First-principles data

r²SCAN predicts that RuScZr (space group Cmcm) has a N_3d(E$_{F}$) of Sc in states/(eV·Sc atom) of 0.51, a N_4d(E$_{F}$) of Zr in states/(eV·Zr atom) of 0.82 and a N_4d(E$_{F}$) of Ru in states/(eV·Ru atom) of 0.27.

r²SCAN predicts that Mg5Ga12Al2 (space group C2/m) has a N_4s(E$_{F}$) of Ga in states/(eV·Ga atom) of 0.086, a N_4p(E$_{F}$) of Ga in states/(eV·Ga atom) of 0.27 and a N_3p(E$_{F}$) of Al in states/(eV·Al atom) of 0.19.

r²SCAN gives Y2NiIrGa4 (space group Amm2) a N_4d(E$_{F}$) of Y in states/(eV·Y atom) of 0.63, a N_3d(E$_{F}$) of Ni in states/(eV·Ni atom) of 0.42, a N_5d(E$_{F}$) of Ir in states/(eV·Ir atom) of 0.40, a N_4s(E$_{F}$) of Ga in states/(eV·Ga atom) of 0.031 and a N_4p(E$_{F}$) of Ga in states/(eV·Ga atom) of 0.33.

r2SCAN+rVV10 gives La2ZnSb4 (space group P-4m2) a N_5d(E$_{F}$) of La in states/(eV·La atom) of 0.19, a N_4f(E$_{F}$) of La in states/(eV·La atom) of 0.096, a N_3d(E$_{F}$) of Zn in states/(eV·Zn atom) of 0.014, a N_5s(E$_{F}$) of Sb in states/(eV·Sb atom) of 0.025 and a N_5p(E$_{F}$) of Sb in states/(eV·Sb atom) of 0.45.

r²SCAN predicts that AgO$_{3}$Pd (space group Cmmm) has a N_4d(E$_{F}$) of Ag in states/(eV·Ag atom) of 0.55, a N_4d(E$_{F}$) of Pd in states/(eV·Pd atom) of 0.31 and a N_2p(E$_{F}$) of O in states/(eV·O atom) of 0.36.

r²SCAN predicts that Th2RuIr3Si4 (space group P-4m2) has a N_6d(E$_{F}$) of Th in states/(eV·Th atom) of 0.59, a N_5f(E$_{F}$) of Th in states/(eV·Th atom) of 0.18, a N_4d(E$_{F}$) of Ru in states/(eV·Ru atom) of 0.40, a N_5d(E$_{F}$) of Ir in states/(eV·Ir atom) of 0.29 and a N_3p(E$_{F}$) of Si in states/(eV·Si atom) of 0.24.

r²SCAN gives Ba$_{2}$PPd$_{6}$Zn (space group R$\bar{3}$m) a N_5d(E$_{F}$) of Ba in states/(eV·Ba atom) of 0.36, a N_4d(E$_{F}$) of Pd in states/(eV·Pd atom) of 0.67, a N_3d(E$_{F}$) of Zn in states/(eV·Zn atom) of 0.024 and a N_3p(E$_{F}$) of P in states/(eV·P atom) of 1.39.

r²SCAN gives AsSc$_{2}$Se (space group P4/mmm) a N_3d(E$_{F}$) of Sc in states/(eV·Sc atom) of 0.65, a N_4s(E$_{F}$) of As in states/(eV·As atom) of 0.003, a N_4p(E$_{F}$) of As in states/(eV·As atom) of 0.075 and a N_4p(E$_{F}$) of Se in states/(eV·Se atom) of 0.053.

r²SCAN predicts that TiV$_{4}$Zr (space group I$\bar{4}$m2) has a N_4d(E$_{F}$) of Zr in states/(eV·Zr atom) of 1.08, a N_3d(E$_{F}$) of Ti in states/(eV·Ti atom) of 1.92 and a N_3d(E$_{F}$) of V in states/(eV·V atom) of 1.34.

r²SCAN gives Ge$_{6}$Rh$_{7}$Ti$_{4}$ (space group Im$\bar{3}$m) a N_3d(E$_{F}$) of Ti in states/(eV·Ti atom) of 0.73, a N_4d(E$_{F}$) of Rh in states/(eV·Rh atom) of 0.28, a N_4s(E$_{F}$) of Ge in states/(eV·Ge atom) of 0.027 and a N_4p(E$_{F}$) of Ge in states/(eV·Ge atom) of 0.073.

r²SCAN predicts that Al$_{3}$Co$_{2}$La (space group Cmcm) has a N_5d(E$_{F}$) of La in states/(eV·La atom) of 0.49, a N_4f(E$_{F}$) of La in states/(eV·La atom) of 0.042, a N_3d(E$_{F}$) of Co in states/(eV·Co atom) of 0.49 and a N_3p(E$_{F}$) of Al in states/(eV·Al atom) of 0.14.

r²SCAN predicts that Al$_{11}$IrSr (space group C2/m) has a N_4d(E$_{F}$) of Sr in states/(eV·Sr atom) of 0.31, a N_5d(E$_{F}$) of Ir in states/(eV·Ir atom) of 0.35 and a N_3p(E$_{F}$) of Al in states/(eV·Al atom) of 0.23.

r²SCAN gives YbCuSi (space group P63/mmc) a N_5d(E$_{F}$) of Yb in states/(eV·Yb atom) of 0.33, a N_4f(E$_{F}$) of Yb in states/(eV·Yb atom) of 3.62, a N_3d(E$_{F}$) of Cu in states/(eV·Cu atom) of 0.13 and a N_3p(E$_{F}$) of Si in states/(eV·Si atom) of 0.52.

r²SCAN predicts that Au6GaAl3 (space group P21/m) has a N_5d(E$_{F}$) of Au in states/(eV·Au atom) of 0.060, a N_4s(E$_{F}$) of Ga in states/(eV·Ga atom) of 0.11, a N_4p(E$_{F}$) of Ga in states/(eV·Ga atom) of 0.30 and a N_3p(E$_{F}$) of Al in states/(eV·Al atom) of 0.26.

r²SCAN predicts that CuIn$_{2}$Ir (space group Amm2) has a N_5d(E$_{F}$) of Ir in states/(eV·Ir atom) of 0.71, a N_3d(E$_{F}$) of Cu in states/(eV·Cu atom) of 0.096, a N_5s(E$_{F}$) of In in states/(eV·In atom) of 0.097 and a N_5p(E$_{F}$) of In in states/(eV·In atom) of 0.28.

r²SCAN gives Sc4Zn3Sn (space group R-3m) a N_3d(E$_{F}$) of Sc in states/(eV·Sc atom) of 1.14, a N_3d(E$_{F}$) of Zn in states/(eV·Zn atom) of 0.019, a N_5s(E$_{F}$) of Sn in states/(eV·Sn atom) of 0.013 and a N_5p(E$_{F}$) of Sn in states/(eV·Sn atom) of 0.053.

r²SCAN predicts that InZn$_{3}$Zr$_{4}$ (space group P4/mmm) has a N_4d(E$_{F}$) of Zr in states/(eV·Zr atom) of 0.77, a N_3d(E$_{F}$) of Zn in states/(eV·Zn atom) of 0.009, a N_5s(E$_{F}$) of In in states/(eV·In atom) of 0.026 and a N_5p(E$_{F}$) of In in states/(eV·In atom) of 0.094.

r²SCAN gives CaCu$_{2}$P$_{4}$ (space group Fddd) a N_3d(E$_{F}$) of Ca in states/(eV·Ca atom) of 0.089, a N_3d(E$_{F}$) of Cu in states/(eV·Cu atom) of 0.060 and a N_3p(E$_{F}$) of P in states/(eV·P atom) of 0.14.

r²SCAN gives AuCuNiZn (space group F$\bar{4}$3m) a N_3d(E$_{F}$) of Ni in states/(eV·Ni atom) of 0.71, a N_3d(E$_{F}$) of Cu in states/(eV·Cu atom) of 0.098, a N_5d(E$_{F}$) of Au in states/(eV·Au atom) of 0.097 and a N_3d(E$_{F}$) of Zn in states/(eV·Zn atom) of 0.008.

r²SCAN predicts that Al$_{3}$GaY$_{2}$ (space group Pmm2) has a N_4d(E$_{F}$) of Y in states/(eV·Y atom) of 0.64, a N_4s(E$_{F}$) of Ga in states/(eV·Ga atom) of 0.020, a N_4p(E$_{F}$) of Ga in states/(eV·Ga atom) of 0.21 and a N_3p(E$_{F}$) of Al in states/(eV·Al atom) of 0.20.

r²SCAN predicts that Pd$_{15}$Sn$_{4}$Te (space group P4/mmm) has a N_4d(E$_{F}$) of Pd in states/(eV·Pd atom) of 0.19, a N_5s(E$_{F}$) of Sn in states/(eV·Sn atom) of 0.027, a N_5p(E$_{F}$) of Sn in states/(eV·Sn atom) of 0.17, a N_5s(E$_{F}$) of Te in states/(eV·Te atom) of 0.051 and a N_5p(E$_{F}$) of Te in states/(eV·Te atom) of 0.82.

r²SCAN predicts that GeMgZn (space group P4/nmm) has a N_3d(E$_{F}$) of Zn in states/(eV·Zn atom) of 0.013, a N_4s(E$_{F}$) of Ge in states/(eV·Ge atom) of 0.021 and a N_4p(E$_{F}$) of Ge in states/(eV·Ge atom) of 0.36.

r²SCAN gives Ni$_{14}$SnV (space group P4/mmm) a N_3d(E$_{F}$) of V in states/(eV·V atom) of 1.12, a N_3d(E$_{F}$) of Ni in states/(eV·Ni atom) of 1.14, a N_5s(E$_{F}$) of Sn in states/(eV·Sn atom) of 0.022 and a N_5p(E$_{F}$) of Sn in states/(eV·Sn atom) of 0.29.

r²SCAN gives Ca$_{3}$Pt$_{7}$Si$_{4}$ (space group C2/m) a N_3d(E$_{F}$) of Ca in states/(eV·Ca atom) of 0.24, a N_5d(E$_{F}$) of Pt in states/(eV·Pt atom) of 0.25 and a N_3p(E$_{F}$) of Si in states/(eV·Si atom) of 0.42.